Q: What does r²SCAN+SOC give for Y2W in I4/mmm (at 2 GPa)?
A: The DOS within ~0.2 eV of EF is 1.295 states/eV per atom and the average Fermi velocity is 3.257 10⁵ m/s.

Q: What does DFT-PBEsol give for TiHfCN in R3m, No. 160 (using the VHfCN cell parameters)?
A: The DOS within ~0.2 eV of EF is 0.277 states/eV per atom and the average Fermi velocity is 7.031 10⁵ m/s.

Q: What does rev-vdW-DF2 give for Nb2ReS3Se3 in Cm, No. 8?
A: The DOS within ~0.2 eV of EF is 0.392 states/eV per atom.

Experiment gives unstrained NiO (rock salt, Fm-3m) an ordered moment of 2 μB (for Ni).
Task: estimate the DFT-PBEsol result for NiO in Fm-3m (+1.6% biaxial strain in the (001) plane) (remark: not the ground state).
Answer: DOS within ~0.2 eV of EF 0.872 states/eV per atom, average Fermi velocity 3.531 10⁵ m/s, spin polarization around the Fermi energy -19.77 % and maximum spin magnetic moment on a single atom 0.998 μB

Task: estimate the SCAN result for Co7Sn in Fm-3m, No. 225 (using the Pd7Sn cell parameters).
Answer: DOS within ~0.2 eV of EF 1.386 states/eV per atom, spin polarization around the Fermi energy -69.73 % and maximum spin magnetic moment on a single atom 1.847 μB

Task: estimate the WC result for Y3FeIn5 in P-62m, No. 189 (remark: not the ground state).
Answer: DOS within ~0.2 eV of EF 0.800 states/eV per atom, spin polarization around the Fermi energy -58.07 % and maximum spin magnetic moment on a single atom 1.785 μB

Q: What does PBEsol+SOC give for La4CoPdN4 in Cmmm, No. 65?
A: The DOS within ~0.2 eV of EF is 0.430 states/eV per atom, the maximum spin magnetic moment on a single atom is 1.323 μB and the largest orbital moment magnitude on any atom is 0.076 μB.

Q: What does DFT (r2SCAN) give for V7Ag in Im-3m, No. 229?
A: The DOS within ~0.2 eV of EF is 1.272 states/eV per atom, the shear modulus (VRH average) is 49.23 GPa, the Hill-averaged Young's modulus is 135.8 GPa, the elastic tensor component C11 is 263.6 GPa, the elastic tensor component C12 is 150.6 GPa and the elastic tensor component C44 is 44.90 GPa.

Q: What does DFT (r2SCAN) give for FeCo2Ni in I4/mmm, No. 139?
A: The DOS within ~0.2 eV of EF is 0.731 states/eV per atom, the average Fermi velocity is 4.098 10⁵ m/s, the spin polarization around the Fermi energy is -64.16 % and the maximum spin magnetic moment on a single atom is 2.867 μB.

Q: What does PBEsol+SOC give for NbAu4 in I4/mmm, No. 139?
A: The DOS within ~0.2 eV of EF is 0.486 states/eV per atom.

Task: estimate the vdW-DF-cx result for TiAu3 in Pmmn, No. 59.
Answer: DOS within ~0.2 eV of EF 0.662 states/eV per atom

Task: estimate the r²SCAN+rVV10 result for Sc2TaCo in Imm2, No. 44.
Answer: DOS within ~0.2 eV of EF 0.713 states/eV per atom and average Fermi velocity 3.081 10⁵ m/s